Sc3SiS2 in Immm by GGA-PBEsol → average volume per atom 18.0 Å³ per atom
MgZrN2 in I41/amd, no. 141 by r²SCAN → ρ_calc 5.22 g/cm³, energy relative to the most stable decomposition products -111 meV atom⁻¹, cohesive energy Ec 5.85 eV per atom